Calculated properties

Formula; System; Functional; Remark; Thermodynamic transition level ε(+1/0) relative to the Si valence band maximum [eV]; Thermodynamic transition level ε(0/-1) relative to the Si valence band maximum [eV]
a Si dangling bond (backed by two O and one Si) with added O near the interface of SiO2 on Si(001) (model 2); 0.9 Å into the amorphous SiO2 from interface 1; TASK; "one site in one model; a lower structure may be missing; the passivant also bonds to other atoms; the same calculation in HSE06 missed its lab check"; 0.14; 0.79